Simulation summary

Crystal, Symmetry, Case, Functional, Result
Dy3Al5O12, #230, -, DFT-r2SCAN, B0 192 GPa
TiSi2O6, #15, -, DFT-HSE06, V/N 12 Å³ per atom
BeSiN2 (beryllium silicon nitride), #115, "start: r²SCAN, carriers: electrons", "G0W0@r2SCAN, with spin-orbit coupling where it matters, averaged at 300 K, over all directions", ⟨me*⟩ (G₀W₀) 0.37 m_0
Pd5In2Al, #55, -, DFT-r2SCAN, mass per unit volume 10.28 g/cm^3; ΔE vs. competing phases 4 meV/atom; cohesion energy 4.28 eV per atom; electronic density of states at the Fermi level N(EF) 0.35 per eV per atom
Nb3AlSi2Sb3, Pmmn, -, DFT-r2SCAN, B0 136 GPa
KPtCuC4, #67, -, r2SCAN+rVV10, net magnetization 0.0 Bohr magnetons per atom
Ta8CuAu3, #47, -, DFT-r2SCAN, mass per unit volume 16.94 g/cm^3; cohesion energy 6.57 eV per atom; electronic density of states at the Fermi level N(EF) 0.562 per eV per atom
HT-TiPtGe, Pnma, -, DFT-r2SCAN, E_f -0.8 eV per atom
LiBSe2, #122, -, r2SCAN+rVV10, shear modulus G 31 GPa; Young modulus 80 GPa
AgCr2F7, #62, -, DFT-r2SCAN, B0 50 GPa
Sr3Au2Zn3, Cmcm, -, r2SCAN+rVV10, shear modulus G 16 GPa; Young modulus 41 GPa
Ba4PtO6, #167, -, DFT-HSE06, calculated E_gap 3.4 eV
(COS)3(CO2)14, P1, -, r2SCAN+rVV10, net magnetization 0.0 Bohr magnetons per atom
GdGaO3, Pnma, (001) surface, DFT-r2SCAN, specific surface energy 1.5 J/m2
LiZn4AuSi4F30, #1, -, r2SCAN+rVV10, net magnetization 0.0 Bohr magnetons per atom
Er2RhSi3, #69, (100)-oriented surface, r2SCAN+rVV10, workfunction 2.5 eV
Zn3AsTe2, #186, -, r2SCAN+rVV10, shear modulus G 15 GPa; Young modulus 42 GPa
CsBa2Sr4Ca2H5S6, #139, -, r2SCAN0, E_f -1.7 eV per atom
NaTh2N3, #194, -, DFT-r2SCAN, V/N 18 Å³ per atom
Fe4GaB4, #115, -, DFT-r2SCAN, net magnetization 0.8 Bohr magnetons per atom
Cs2ThO3 (cesium thorate), #63, -, r2SCAN+rVV10, net magnetization 0.0 Bohr magnetons per atom
Cs4NbSbS3, #160, -, DFT-r2SCAN, r2SCAN electronic dielectric constant 4.17
Ca2PbSnSi2O10, #2, "neutral oxygen vacancy, O-rich", DFT-r2SCAN, defect formation energy 1.5 eV
TiMnAl, #91, -, DFT-r2SCAN, B0 97 GPa